Crystal & Space group & Case & Theory & Result \\
\hline
trigonal Hg$_5$ZnSe$_2$Te$_4$ & P3m1 & - & PET-OMAD-S (machine-learned potential) & elastic stiffness coefficient c$_{44}$ 11.24 GPa; ν$_{VRH}$ 0.365; v$_L$ (polycrystal) 2.854 km s⁻¹; polycrystalline transverse sound velocity 1.314 km s⁻¹; Debye temperature from elastic constants 139.5 K \\
tetragonal Ti$_2$ZrNi & P4/mmm & - & PET-OMat-S (machine-learned potential) & Voigt–Reuss–Hill shear modulus 46.22 GPa; Young's modulus (Voigt–Reuss–Hill average) 122.4 GPa; elastic stiffness coefficient c$_{11}$ 174.6 GPa; elastic stiffness coefficient c$_{12}$ 91.18 GPa; elastic stiffness coefficient c$_{13}$ 93.44 GPa; elastic stiffness coefficient c$_{33}$ 143.1 GPa \\
tetragonal EuAl$_2$GaSi & I4mm & - & GGA-PBEsol & polycrystalline transverse sound velocity 2.324 km s⁻¹; Debye temperature from elastic constants 291.2 K \\
cubic V$_6$In$_2$N & Fm-3m & - & HSE & computed band-gap energy 0.00 eV \\
monoclinic Sc$_2$Ti$_2$O$_7$ & C2/m & - & GGA-PBEsol & heat of formation -3.36 eV per atom \\
Sr2MgPbS4 & P2/m & - & r²SCAN & static ε$_r$ 23.6 \\
hexagonal NaClF$_2$ & P6$_3$/mmc & - & GGA-PBEsol & static ε$_r$ 7.2 \\
MgBi2HfO6 & R3 & +4.5% shear strain between [11-20] and [0001] & GGA-PBEsol & wavenumber of the lowest-lying optical phonon at the Brillouin zone centre (negative if imaginary) 71.70 1/cm \\
orthorhombic CaPd$_2$Zn$_2$ & Fmmm & - & GGA-PBEsol & D(E) averaged from about 0.4 eV below to about 0.4 eV above E$_F$ 0.354 states/eV per atom \\
Ti4TaPd3 & P4/mmm & - & HISS & V/N 15.9 Å^3/atom \\
tetragonal Ga$_2$AlBN$_4$ & P-42m & biaxially strained by +0.75% in the (001) plane & LDA (VWN) & computed minimum direct energy gap 2.935 eV \\
RbScO2 & P63/mmc & -2% uniaxial strain along [1-100] & HSE & computed band-gap energy 4.99 eV \\